Computed values

Task: estimate the r2SCAN+rVV10 result for Na4AlNH4 (P4/mmm).
Answer: total magnetic moment per atom 0.00 Bohr magnetons per atom

Q: What does r2SCAN+rVV10 give for monoclinic CuHgPCl (C2/m)?
A: The total magnetic moment per atom is 0.00 Bohr magnetons per atom.

Task: estimate the DFT (r2SCAN) result for Ta2MoN5 (P-1).
Answer: total magnetic moment per atom 0.00 Bohr magnetons per atom

Q: What does DFT (r2SCAN) give for BiOF (I-4)?
A: The total magnetic moment per atom is 0.00 Bohr magnetons per atom.